Relaxed structures from a DFT study of Ag on Ta's site at the 1/2⟨111⟩ edge dislocation in Ta (Im-3m)

They can include metastable forms and reference structures, such as a clean host or a free molecule. Learned potentials proposed many of the starting structures, and made any amorphous part.

The defect in the dipole's cell (AgTa413), relaxed in PBEsol with the first 234 atoms held:
414
Lattice="32.7401 0 0 0.522 27.8847 -2.6796 0 0 8.0389" pbc="T T T"
Ta 11.855 17.828 -1.352
Ta 14.636 17.769 -1.359
Ta 6.124 22.392 -1.351
Ta 14.77 22.425 -1.352
Ta 9.01 22.459 -1.354
Ta 11.891 22.471 -1.352
Ta 3.021 26.77 -1.357
Ta 6.016 26.922 -1.368
Ta 8.977 27.024 -1.365
Ta 6.289 17.736 -1.341
Ta 9.064 17.816 -1.35
Ta 17.841 26.846 -1.341
Ta 11.919 27.045 -1.347
Ta 14.866 26.98 -1.337
Ta 6.184 5.792 -0.051
Ta 9.29 5.956 -0.074
Ta 5.526 10.532 -0.064
Ta 8.22 10.731 -0.057
Ta 0.45 1.016 0.001
Ta 18.372 1.148 -0.014
Ta 3.452 1.175 -0.011
Ta 6.456 1.334 -0.024
Ta 15.372 1.312 -0.002
Ta 9.433 1.44 -0.022
Ta 12.394 1.43 0
Ta 24.4 5.441 -0.013
Ta 27.278 5.415 -0.011
Ta 30.16 5.448 -0.01
Ta 0.31 5.53 -0.017
Ta 21.514 5.519 -0.007
Ta 3.221 5.647 -0.031
Ta 18.609 5.633 0.006
Ta 15.654 5.775 0.022
Ta 2.827 10.346 -0.049
Ta 18.999 10.337 0.022
Ta 16.301 10.52 0.037
Ta 13.612 10.721 0.035
Ta 10.917 10.816 -0.008
Ta 5.425 15.317 -0.012
Ta 8.166 15.443 -0.017
Ta 13.68 15.44 -0.005
Ta 10.923 15.487 -0.01
Ta 5.278 20.05 0.007
Ta 8.097 20.133 -0.005
Ta 13.757 20.134 -0.019
Ta 10.927 20.164 -0.012
Ta 5.075 24.625 -0.025
Ta 8.014 24.724 -0.022
Ta 13.852 24.733 -0.004
Ta 10.933 24.766 -0.014
Ta 12.561 5.95 0.053
Ta 7.46 8.271 1.176
Ta 10.058 8.4 1.231
Ta 26.304 3.124 1.326
Ta 29.222 3.143 1.336
Ta 23.382 3.18 1.318
Ta 32.152 3.226 1.341
Ta 20.44 3.291 1.316
Ta 2.375 3.358 1.334
Ta 17.459 3.445 1.331
Ta 5.379 3.523 1.317
Ta 14.437 3.62 1.349
Ta 8.407 3.675 1.308
Ta 11.422 3.705 1.332
Ta 26.337 7.727 1.329
Ta 29.168 7.74 1.324
Ta 23.509 7.775 1.338
Ta 31.992 7.807 1.313
Ta 2.052 7.918 1.29
Ta 4.8 8.064 1.252
Ta 4.556 12.866 1.307
Ta 7.261 13.045 1.297
Ta 10 13.134 1.318
Ta 7.211 17.77 1.335
Ta 9.994 17.827 1.328
Ta 12.784 17.816 1.326
Ta 7.087 22.419 1.327
Ta 9.971 22.469 1.326
Ta 12.85 22.462 1.329
Ta 4.022 26.824 1.318
Ta 15.854 26.941 1.343
Ta 7.006 26.964 1.311
Ta 9.959 27.041 1.319
Ta 12.899 27.032 1.338
Ta 20.7 7.869 1.353
Ta 17.931 8 1.388
Ta 15.235 8.176 1.435
Ta 15.479 12.982 1.357
Ta 12.756 13.113 1.352
Ta 12.629 8.385 1.503
Ta 4.202 5.692 2.644
Ta 7.202 5.856 2.614
Ta 10.363 5.958 2.646
Ta 1.011 10.242 2.645
Ta 3.728 10.404 2.624
Ta 6.424 10.602 2.617
Ta 9.121 10.777 2.63
Ta 1.449 1.067 2.677
Ta 19.371 1.094 2.661
Ta 4.454 1.229 2.664
Ta 16.371 1.258 2.674
Ta 7.45 1.376 2.654
Ta 13.385 1.398 2.68
Ta 10.42 1.453 2.664
Ta 25.359 5.426 2.667
Ta 28.238 5.42 2.67
Ta 22.477 5.488 2.669
Ta 31.122 5.47 2.668
Ta 1.277 5.566 2.659
Ta 19.581 5.592 2.681
Ta 16.645 5.724 2.694
Ta 13.601 5.907 2.734
Ta 17.199 10.456 2.713
Ta 14.51 10.66 2.716
Ta 11.815 10.803 2.696
Ta 6.336 15.366 2.664
Ta 14.595 15.405 2.675
Ta 9.084 15.467 2.664
Ta 11.843 15.481 2.672
Ta 6.216 20.083 2.682
Ta 9.04 20.15 2.671
Ta 14.699 20.112 2.657
Ta 11.871 20.161 2.666
Ta 6.058 24.664 2.655
Ta 8.988 24.746 2.66
Ta 14.828 24.707 2.678
Ta 11.906 24.763 2.67
Ta 8.321 8.349 3.827
Ta 5.696 8.124 3.917
Ta 27.276 3.122 4.009
Ta 21.424 3.248 3.995
Ta 24.357 3.154 4
Ta 30.196 3.165 4.017
Ta 0.395 3.265 4.02
Ta 3.371 3.411 4.008
Ta 18.457 3.39 4.005
Ta 6.389 3.582 3.99
Ta 15.448 3.561 4.022
Ta 9.412 3.696 3.997
Ta 12.428 3.689 4.02
Ta 27.281 7.724 4.008
Ta 0.189 7.84 3.988
Ta 21.633 7.833 4.026
Ta 24.45 7.754 4.015
Ta 30.111 7.757 4.001
Ta 2.975 7.963 3.957
Ta 10.906 8.393 4.021
Ta 5.456 12.93 3.983
Ta 16.379 12.921 4.033
Ta 8.17 13.087 3.979
Ta 10.92 13.139 4.009
Ta 13.668 13.081 4.038
Ta 5.37 17.695 4.024
Ta 8.136 17.797 4.011
Ta 10.925 17.831 4.008
Ta 13.711 17.797 4.004
Ta 5.159 22.36 4.012
Ta 8.049 22.442 4.005
Ta 13.809 22.446 4.009
Ta 10.931 22.473 4.006
Ta 5.021 26.875 3.994
Ta 16.845 26.896 4.022
Ta 7.993 26.998 3.992
Ta 10.939 27.048 4.005
Ta 13.882 27.01 4.021
Ta 18.849 7.953 4.055
Ta 16.126 8.109 4.093
Ta 13.497 8.335 4.184
Ta 17.372 1.202 5.349
Ta 5.456 1.284 5.339
Ta 8.444 1.413 5.335
Ta 26.318 5.417 5.347
Ta 29.198 5.43 5.35
Ta 23.439 5.462 5.347
Ta 32.085 5.498 5.346
Ta 2.246 5.605 5.333
Ta 5.189 5.74 5.317
Ta 8.249 5.922 5.276
Ta 1.921 10.292 5.318
Ta 4.627 10.466 5.299
Ta 7.32 10.672 5.3
Ta 10.018 10.806 5.327
Ta 7.25 15.409 5.342
Ta 10.004 15.482 5.346
Ta 12.814 20.15 5.343
Ta 9.983 20.16 5.349
Ta 4.088 24.581 5.337
Ta 7.038 24.697 5.336
Ta 9.961 24.76 5.342
Ta 32.195 0.968 5.363
Ta 2.45 1.121 5.352
Ta 11.407 1.449 5.353
Ta 14.378 1.357 5.36
Ta 20.549 5.554 5.356
Ta 17.63 5.677 5.368
Ta 14.644 5.837 5.394
Ta 11.507 5.959 5.377
Ta 18.097 10.394 5.388
Ta 15.404 10.589 5.397
Ta 12.712 10.77 5.39
Ta 4.518 15.263 5.351
Ta 15.508 15.362 5.352
Ta 12.762 15.465 5.354
Ta 7.156 20.11 5.358
Ta 15.805 24.675 5.359
Ta 12.879 24.753 5.352
Ta 9.189 8.391 6.52
Ta 3.892 8.011 6.624
Ta 6.586 8.191 6.572
Ta 25.331 3.135 6.682
Ta 28.249 3.129 6.692
Ta 22.405 3.211 6.675
Ta 31.172 3.193 6.699
Ta 1.382 3.31 6.697
Ta 19.451 3.338 6.679
Ta 4.373 3.466 6.682
Ta 16.456 3.501 6.696
Ta 7.401 3.637 6.664
Ta 10.419 3.708 6.684
Ta 13.432 3.663 6.708
Ta 25.393 7.737 6.691
Ta 28.225 7.728 6.686
Ta 22.569 7.802 6.701
Ta 31.052 7.78 6.677
Ta 1.123 7.877 6.66
Ta 19.771 7.909 6.722
Ta 3.656 12.804 6.67
Ta 6.357 12.991 6.659
Ta 14.575 13.037 6.719
Ta 9.083 13.117 6.666
Ta 11.839 13.132 6.7
Ta 17.023 8.051 6.76
Ta 14.357 8.252 6.83
Ta 11.758 8.401 6.805
Ta 25.487 17.081 -1.365
Ta 22.808 17.311 -1.394
Ta 20.102 17.488 -1.383
Ta 17.389 17.649 -1.372
Ta 26.715 21.901 -1.357
Ta 23.561 22.044 -1.387
Ta 20.564 22.215 -1.361
Ta 17.658 22.335 -1.357
Ta 26.805 26.427 -1.354
Ta 23.844 26.513 -1.365
Ta 20.844 26.681 -1.353
Ta 28.202 17.092 -1.342
Ta 30.875 17.245 -1.318
Ta 0.834 17.427 -1.309
Ta 3.545 17.598 -1.325
Ta 29.998 21.983 -1.306
Ta 33.039 22.155 -1.323
Ta 3.229 22.284 -1.34
Ta 29.761 26.473 -1.334
Ta 32.753 26.61 -1.345
Ta 24.709 19.567 -0.213
Ta 22.079 19.774 -0.094
Ta 27.269 0.835 -0.008
Ta 24.33 0.87 -0.023
Ta 30.214 0.891 0.003
Ta 21.37 0.985 -0.026
Ta 24.495 10.091 -0.006
Ta 27.282 10.055 -0.013
Ta 30.07 10.096 -0.017
Ta 21.73 10.191 0.004
Ta 32.836 10.198 -0.029
Ta 24.534 14.79 -0.024
Ta 27.285 14.755 -0.015
Ta 30.037 14.811 0.012
Ta 21.823 14.967 -0.032
Ta 32.744 14.971 0.008
Ta 2.707 15.147 -0.001
Ta 19.127 15.146 -0.022
Ta 16.415 15.311 -0.01
Ta 27.293 19.464 0.031
Ta 2.49 19.925 0.03
Ta 19.35 19.935 -0.048
Ta 16.57 20.053 -0.029
Ta 25.799 24.177 -0.014
Ta 28.805 24.182 0.001
Ta 22.77 24.314 -0.015
Ta 31.832 24.316 -0.001
Ta 2.107 24.484 -0.015
Ta 19.756 24.497 -0.005
Ta 16.786 24.64 0.003
Ta 29.866 19.567 0.121
Ta 32.506 19.772 0.07
Ta 26.364 12.409 1.324
Ta 29.125 12.423 1.328
Ta 23.611 12.48 1.324
Ta 31.87 12.534 1.328
Ta 20.884 12.63 1.334
Ta 1.851 12.688 1.318
Ta 18.179 12.797 1.346
Ta 26.387 17.083 1.311
Ta 23.701 17.231 1.291
Ta 21.006 17.431 1.289
Ta 4.454 17.648 1.349
Ta 18.3 17.6 1.303
Ta 15.556 17.734 1.317
Ta 24.628 21.965 1.286
Ta 1.282 22.2 1.346
Ta 21.563 22.157 1.313
Ta 4.197 22.324 1.335
Ta 18.623 22.296 1.32
Ta 15.73 22.4 1.327
Ta 27.787 26.425 1.339
Ta 24.828 26.475 1.317
Ta 30.758 26.517 1.343
Ta 21.847 26.625 1.321
Ta 1.019 26.665 1.33
Ta 18.843 26.792 1.336
Ta 29.072 17.133 1.352
Ta 31.773 17.305 1.373
Ta 1.73 17.489 1.366
Ta 27.89 21.909 1.351
Ta 31.041 22.046 1.36
Ta 25.553 19.488 2.488
Ta 22.722 14.899 2.643
Ta 22.969 19.705 2.58
Ta 20.268 19.887 2.611
Ta 17.505 20.016 2.644
Ta 25.311 0.848 2.66
Ta 28.247 0.844 2.679
Ta 22.361 0.941 2.651
Ta 31.202 0.927 2.683
Ta 25.424 10.069 2.67
Ta 28.214 10.062 2.665
Ta 30.997 10.123 2.659
Ta 22.65 10.152 2.68
Ta 19.906 10.284 2.695
Ta 28.214 14.739 2.664
Ta 25.455 14.778 2.654
Ta 30.943 14.859 2.692
Ta 0.904 15.031 2.686
Ta 20.028 15.089 2.655
Ta 3.612 15.206 2.675
Ta 17.323 15.258 2.666
Ta 0.664 19.831 2.728
Ta 3.417 19.97 2.7
Ta 26.786 24.15 2.678
Ta 29.818 24.212 2.683
Ta 23.776 24.256 2.658
Ta 20.76 24.438 2.67
Ta 32.848 24.377 2.673
Ta 3.102 24.535 2.66
Ta 17.772 24.597 2.681
Ta 28.118 19.481 2.803
Ta 30.715 19.646 2.796
Ta 24.525 12.445 4.003
Ta 27.283 12.401 4.008
Ta 30.042 12.455 4.011
Ta 21.789 12.575 4.011
Ta 32.78 12.581 4.007
Ta 2.753 12.747 3.994
Ta 19.078 12.739 4.022
Ta 27.284 17.034 3.986
Ta 24.572 17.161 3.968
Ta 29.964 17.198 4.043
Ta 21.907 17.371 3.973
Ta 2.635 17.546 4.04
Ta 19.201 17.545 3.975
Ta 16.472 17.694 3.992
Ta 25.686 21.903 3.967
Ta 29.011 21.954 4.04
Ta 22.553 22.105 3.981
Ta 32.06 22.11 4.035
Ta 2.257 22.244 4.022
Ta 19.593 22.257 3.993
Ta 16.692 22.369 4.003
Ta 25.819 26.44 4.002
Ta 28.77 26.437 4.026
Ta 22.849 26.564 3.998
Ta 31.755 26.56 4.019
Ta 2.023 26.719 4.006
Ta 19.844 26.736 4.012
Ta 32.675 17.368 4.051
Ta 23.79 19.647 5.212
Ta 26.291 0.836 5.346
Ta 23.348 0.902 5.333
Ta 20.373 1.038 5.337
Ta 26.352 10.06 5.348
Ta 29.143 10.076 5.345
Ta 31.917 10.16 5.335
Ta 26.37 14.748 5.337
Ta 23.635 14.857 5.325
Ta 20.927 15.029 5.331
Ta 18.227 15.203 5.341
Ag 26.402 19.357 5.281
Ta 21.149 19.837 5.289
Ta 18.427 19.976 5.317
Ta 15.636 20.084 5.333
Ta 24.799 24.187 5.327
Ta 1.109 24.432 5.349
Ta 21.761 24.379 5.347
Ta 29.229 0.862 5.362
Ta 23.571 10.118 5.355
Ta 20.816 10.237 5.369
Ta 29.119 14.786 5.36
Ta 31.842 14.915 5.37
Ta 1.804 15.091 5.362
Ta 31.622 19.715 5.437
Ta 1.57 19.879 5.399
Ta 4.344 20.011 5.373
Ta 27.795 24.141 5.368
Ta 30.824 24.261 5.365
Ta 18.759 24.55 5.359
Ta 29.008 19.54 5.496
Ta 25.446 12.421 6.681
Ta 28.206 12.408 6.687
Ta 22.699 12.527 6.684
Ta 30.957 12.49 6.688
Ta 0.948 12.632 6.682
Ta 19.981 12.683 6.696
Ta 17.279 12.858 6.708

The defect in the dipole's cell (AgTa413), relaxed in PBEsol with the first 233 atoms held:
414
Lattice="32.7401 0 0 0.522 27.8847 -2.6796 0 0 8.0389" pbc="T T T"
Ta 11.855 17.828 -1.352
Ta 14.636 17.769 -1.359
Ta 6.124 22.392 -1.351
Ta 14.77 22.425 -1.352
Ta 9.01 22.459 -1.354
Ta 11.891 22.471 -1.352
Ta 6.016 26.922 -1.368
Ta 8.977 27.024 -1.365
Ta 6.289 17.736 -1.341
Ta 9.064 17.816 -1.35
Ta 17.841 26.846 -1.341
Ta 11.919 27.045 -1.347
Ta 14.866 26.98 -1.337
Ta 6.184 5.792 -0.051
Ta 9.29 5.956 -0.074
Ta 5.526 10.532 -0.064
Ta 8.22 10.731 -0.057
Ta 0.45 1.016 0.001
Ta 18.372 1.148 -0.014
Ta 3.452 1.175 -0.011
Ta 6.456 1.334 -0.024
Ta 15.372 1.312 -0.002
Ta 9.433 1.44 -0.022
Ta 12.394 1.43 0
Ta 24.4 5.441 -0.013
Ta 27.278 5.415 -0.011
Ta 30.16 5.448 -0.01
Ta 0.31 5.53 -0.017
Ta 21.514 5.519 -0.007
Ta 3.221 5.647 -0.031
Ta 18.609 5.633 0.006
Ta 15.654 5.775 0.022
Ta 2.827 10.346 -0.049
Ta 18.999 10.337 0.022
Ta 16.301 10.52 0.037
Ta 13.612 10.721 0.035
Ta 10.917 10.816 -0.008
Ta 5.425 15.317 -0.012
Ta 16.416 15.313 -0.011
Ta 8.166 15.443 -0.017
Ta 13.68 15.44 -0.005
Ta 10.923 15.487 -0.01
Ta 8.097 20.133 -0.005
Ta 13.757 20.134 -0.019
Ta 10.927 20.164 -0.012
Ta 5.075 24.625 -0.025
Ta 16.786 24.638 0.001
Ta 8.014 24.724 -0.022
Ta 13.852 24.733 -0.004
Ta 10.933 24.766 -0.014
Ta 12.561 5.95 0.053
Ta 7.46 8.271 1.176
Ta 10.058 8.4 1.231
Ta 26.304 3.124 1.326
Ta 29.222 3.143 1.336
Ta 23.382 3.18 1.318
Ta 32.152 3.226 1.341
Ta 20.44 3.291 1.316
Ta 2.375 3.358 1.334
Ta 17.459 3.445 1.331
Ta 5.379 3.523 1.317
Ta 14.437 3.62 1.349
Ta 8.407 3.675 1.308
Ta 11.422 3.705 1.332
Ta 26.337 7.727 1.329
Ta 29.168 7.74 1.324
Ta 23.509 7.775 1.338
Ta 31.992 7.807 1.313
Ta 2.052 7.918 1.29
Ta 4.8 8.064 1.252
Ta 4.556 12.866 1.307
Ta 7.261 13.045 1.297
Ta 10 13.134 1.318
Ta 15.557 17.735 1.316
Ta 7.211 17.77 1.335
Ta 9.994 17.827 1.328
Ta 12.784 17.816 1.326
Ta 7.087 22.419 1.327
Ta 15.732 22.398 1.326
Ta 9.971 22.469 1.326
Ta 12.85 22.462 1.329
Ta 4.022 26.824 1.318
Ta 15.854 26.941 1.343
Ta 7.006 26.964 1.311
Ta 9.959 27.041 1.319
Ta 12.899 27.032 1.338
Ta 20.7 7.869 1.353
Ta 17.931 8 1.388
Ta 15.235 8.176 1.435
Ta 15.479 12.982 1.357
Ta 12.756 13.113 1.352
Ta 12.629 8.385 1.503
Ta 4.202 5.692 2.644
Ta 7.202 5.856 2.614
Ta 10.363 5.958 2.646
Ta 3.728 10.404 2.624
Ta 6.424 10.602 2.617
Ta 9.121 10.777 2.63
Ta 1.449 1.067 2.677
Ta 19.371 1.094 2.661
Ta 4.454 1.229 2.664
Ta 16.371 1.258 2.674
Ta 7.45 1.376 2.654
Ta 13.385 1.398 2.68
Ta 10.42 1.453 2.664
Ta 25.359 5.426 2.667
Ta 28.238 5.42 2.67
Ta 22.477 5.488 2.669
Ta 31.122 5.47 2.668
Ta 1.277 5.566 2.659
Ta 19.581 5.592 2.681
Ta 16.645 5.724 2.694
Ta 13.601 5.907 2.734
Ta 19.905 10.285 2.695
Ta 17.199 10.456 2.713
Ta 14.51 10.66 2.716
Ta 11.815 10.803 2.696
Ta 6.336 15.366 2.664
Ta 14.595 15.405 2.675
Ta 9.084 15.467 2.664
Ta 11.843 15.481 2.672
Ta 6.216 20.083 2.682
Ta 9.04 20.15 2.671
Ta 14.699 20.112 2.657
Ta 11.871 20.161 2.666
Ta 6.058 24.664 2.655
Ta 8.988 24.746 2.66
Ta 14.828 24.707 2.678
Ta 11.906 24.763 2.67
Ta 8.321 8.349 3.827
Ta 5.696 8.124 3.917
Ta 27.276 3.122 4.009
Ta 21.424 3.248 3.995
Ta 24.357 3.154 4
Ta 30.196 3.165 4.017
Ta 0.395 3.265 4.02
Ta 3.371 3.411 4.008
Ta 18.457 3.39 4.005
Ta 6.389 3.582 3.99
Ta 15.448 3.561 4.022
Ta 9.412 3.696 3.997
Ta 12.428 3.689 4.02
Ta 27.281 7.724 4.008
Ta 0.189 7.84 3.988
Ta 21.633 7.833 4.026
Ta 24.45 7.754 4.015
Ta 30.111 7.757 4.001
Ta 2.975 7.963 3.957
Ta 10.906 8.393 4.021
Ta 5.456 12.93 3.983
Ta 16.379 12.921 4.033
Ta 8.17 13.087 3.979
Ta 10.92 13.139 4.009
Ta 13.668 13.081 4.038
Ta 8.136 17.797 4.011
Ta 10.925 17.831 4.008
Ta 13.711 17.797 4.004
Ta 8.049 22.442 4.005
Ta 13.809 22.446 4.009
Ta 10.931 22.473 4.006
Ta 5.021 26.875 3.994
Ta 16.845 26.896 4.022
Ta 7.993 26.998 3.992
Ta 10.939 27.048 4.005
Ta 13.882 27.01 4.021
Ta 18.849 7.953 4.055
Ta 16.126 8.109 4.093
Ta 13.497 8.335 4.184
Ta 20.37 1.039 5.337
Ta 17.372 1.202 5.349
Ta 5.456 1.284 5.339
Ta 8.444 1.413 5.335
Ta 26.318 5.417 5.347
Ta 29.198 5.43 5.35
Ta 23.439 5.462 5.347
Ta 32.085 5.498 5.346
Ta 2.246 5.605 5.333
Ta 5.189 5.74 5.317
Ta 8.249 5.922 5.276
Ta 1.921 10.292 5.318
Ta 4.627 10.466 5.299
Ta 7.32 10.672 5.3
Ta 10.018 10.806 5.327
Ta 7.25 15.409 5.342
Ta 10.004 15.482 5.346
Ta 12.814 20.15 5.343
Ta 15.638 20.085 5.333
Ta 9.983 20.16 5.349
Ta 7.038 24.697 5.336
Ta 9.961 24.76 5.342
Ta 2.45 1.121 5.352
Ta 11.407 1.449 5.353
Ta 14.378 1.357 5.36
Ta 20.549 5.554 5.356
Ta 17.63 5.677 5.368
Ta 14.644 5.837 5.394
Ta 11.507 5.959 5.377
Ta 18.097 10.394 5.388
Ta 15.404 10.589 5.397
Ta 12.712 10.77 5.39
Ta 15.508 15.362 5.352
Ta 12.762 15.465 5.354
Ta 7.156 20.11 5.358
Ta 15.805 24.675 5.359
Ta 12.879 24.753 5.352
Ta 9.189 8.391 6.52
Ta 3.892 8.011 6.624
Ta 6.586 8.191 6.572
Ta 25.331 3.135 6.682
Ta 28.249 3.129 6.692
Ta 22.405 3.211 6.675
Ta 31.172 3.193 6.699
Ta 1.382 3.31 6.697
Ta 19.451 3.338 6.679
Ta 4.373 3.466 6.682
Ta 16.456 3.501 6.696
Ta 7.401 3.637 6.664
Ta 10.419 3.708 6.684
Ta 13.432 3.663 6.708
Ta 25.393 7.737 6.691
Ta 28.225 7.728 6.686
Ta 22.569 7.802 6.701
Ta 31.052 7.78 6.677
Ta 1.123 7.877 6.66
Ta 19.771 7.909 6.722
Ta 17.279 12.858 6.708
Ta 6.357 12.991 6.659
Ta 14.575 13.037 6.719
Ta 9.083 13.117 6.666
Ta 11.839 13.132 6.7
Ta 17.023 8.051 6.76
Ta 14.357 8.252 6.83
Ta 11.758 8.401 6.805
Ta 28.19 17.042 -1.358
Ta 25.474 17.119 -1.378
Ta 22.808 17.311 -1.385
Ta 20.108 17.49 -1.387
Ta 17.389 17.649 -1.372
Ta 26.762 21.888 -1.371
Ta 23.556 22.052 -1.381
Ta 20.568 22.212 -1.37
Ta 17.656 22.333 -1.359
Ta 26.803 26.424 -1.354
Ta 23.842 26.52 -1.365
Ta 20.843 26.682 -1.351
Ta 3.023 26.773 -1.358
Ta 30.869 17.252 -1.314
Ta 0.837 17.429 -1.314
Ta 3.544 17.599 -1.326
Ta 30.02 21.99 -1.317
Ta 33.047 22.159 -1.335
Ta 3.229 22.287 -1.343
Ta 29.758 26.463 -1.335
Ta 32.753 26.608 -1.345
Ta 24.688 19.592 -0.158
Ta 22.061 19.783 -0.08
Ta 19.356 19.932 -0.05
Ta 27.271 0.834 -0.009
Ta 24.332 0.872 -0.025
Ta 30.213 0.888 0.004
Ta 21.368 0.99 -0.025
Ta 24.495 10.092 -0.007
Ta 27.282 10.056 -0.013
Ta 30.071 10.095 -0.017
Ta 21.731 10.195 0.004
Ta 32.836 10.199 -0.03
Ta 27.287 14.74 -0.013
Ta 24.543 14.817 -0.03
Ta 30.031 14.815 0.006
Ta 21.829 14.973 -0.031
Ta 32.746 14.972 0.006
Ta 2.707 15.149 -0.002
Ta 19.13 15.148 -0.022
Ag 27.294 19.335 -0.015
Ta 2.493 19.927 0.028
Ta 5.28 20.049 0.007
Ta 16.573 20.051 -0.03
Ta 25.793 24.157 -0.033
Ta 28.79 24.151 0.01
Ta 22.76 24.325 -0.018
Ta 31.827 24.311 -0.003
Ta 2.105 24.485 -0.017
Ta 19.749 24.5 -0.004
Ta 29.9 19.588 0.136
Ta 32.527 19.777 0.058
Ta 26.364 12.405 1.324
Ta 29.125 12.422 1.329
Ta 23.61 12.488 1.324
Ta 31.87 12.531 1.325
Ta 20.885 12.63 1.332
Ta 1.852 12.688 1.317
Ta 18.18 12.799 1.346
Ta 26.389 17.045 1.33
Ta 23.711 17.255 1.29
Ta 21.006 17.431 1.293
Ta 4.457 17.648 1.348
Ta 18.302 17.6 1.303
Ta 27.803 21.888 1.347
Ta 24.56 21.997 1.295
Ta 1.281 22.203 1.349
Ta 21.541 22.169 1.314
Ta 4.196 22.325 1.335
Ta 18.623 22.295 1.32
Ta 27.79 26.422 1.33
Ta 24.835 26.474 1.312
Ta 30.752 26.507 1.343
Ta 21.842 26.628 1.323
Ta 1.014 26.662 1.33
Ta 18.838 26.794 1.335
Ta 29.105 17.117 1.351
Ta 31.773 17.308 1.361
Ta 1.737 17.488 1.366
Ta 31.025 22.043 1.361
Ta 25.591 19.516 2.485
Ta 1.01 10.243 2.645
Ta 22.727 14.913 2.646
Ta 22.982 19.717 2.572
Ta 20.271 19.888 2.623
Ta 17.503 20.016 2.646
Ta 25.313 0.849 2.66
Ta 28.25 0.842 2.675
Ta 22.36 0.942 2.653
Ta 31.201 0.924 2.683
Ta 25.422 10.072 2.671
Ta 28.212 10.059 2.666
Ta 30.995 10.122 2.659
Ta 22.648 10.152 2.68
Ta 25.445 14.757 2.663
Ta 28.203 14.759 2.672
Ta 30.947 14.851 2.691
Ta 0.906 15.031 2.683
Ta 20.029 15.09 2.654
Ta 3.61 15.205 2.674
Ta 17.322 15.259 2.666
Ta 0.668 19.83 2.735
Ta 3.415 19.971 2.699
Ta 26.798 24.154 2.662
Ta 29.806 24.206 2.681
Ta 23.77 24.263 2.66
Ta 20.747 24.445 2.671
Ta 32.833 24.37 2.671
Ta 3.099 24.535 2.659
Ta 17.768 24.597 2.681
Ta 28.158 19.461 2.788
Ta 30.734 19.634 2.776
Ta 24.525 12.447 4.004
Ta 27.283 12.403 4.006
Ta 30.043 12.447 4.008
Ta 21.79 12.58 4.009
Ta 32.78 12.582 4.004
Ta 2.754 12.745 3.993
Ta 19.08 12.74 4.022
Ta 27.289 17.068 4.006
Ta 24.603 17.179 3.978
Ta 29.977 17.176 4.037
Ta 21.908 17.372 3.967
Ta 32.674 17.368 4.05
Ta 2.635 17.546 4.039
Ta 19.21 17.548 3.978
Ta 5.37 17.694 4.023
Ta 16.475 17.694 3.992
Ta 25.649 21.927 3.97
Ta 28.928 21.922 4.046
Ta 22.547 22.109 3.99
Ta 32.038 22.099 4.028
Ta 2.258 22.245 4.019
Ta 19.592 22.254 3.997
Ta 5.162 22.361 4.01
Ta 16.692 22.368 4.004
Ta 25.819 26.445 3.996
Ta 28.774 26.438 4.019
Ta 22.843 26.576 3.997
Ta 31.751 26.559 4.019
Ta 2.019 26.718 4.005
Ta 19.839 26.739 4.012
Ta 26.431 19.462 5.22
Ta 23.855 19.641 5.243
Ta 26.292 0.836 5.343
Ta 23.349 0.903 5.331
Ta 26.353 10.058 5.349
Ta 29.143 10.073 5.343
Ta 31.918 10.157 5.334
Ta 26.37 14.759 5.341
Ta 29.129 14.755 5.35
Ta 23.628 14.852 5.323
Ta 20.93 15.032 5.331
Ta 18.228 15.203 5.342
Ta 4.517 15.263 5.35
Ta 21.18 19.836 5.282
Ta 18.435 19.975 5.317
Ta 24.778 24.214 5.336
Ta 1.105 24.43 5.347
Ta 21.756 24.385 5.346
Ta 4.091 24.583 5.335
Ta 29.229 0.862 5.36
Ta 32.192 0.968 5.362
Ta 23.571 10.12 5.356
Ta 20.816 10.237 5.369
Ta 31.848 14.911 5.368
Ta 1.806 15.09 5.361
Ta 31.605 19.711 5.447
Ta 1.577 19.883 5.394
Ta 4.348 20.012 5.371
Ta 27.784 24.151 5.354
Ta 30.816 24.252 5.358
Ta 18.757 24.55 5.358
Ta 28.998 19.511 5.527
Ta 25.442 12.421 6.684
Ta 28.203 12.405 6.689
Ta 22.698 12.53 6.688
Ta 30.957 12.488 6.689
Ta 0.947 12.634 6.681
Ta 19.98 12.683 6.697
Ta 3.655 12.806 6.669
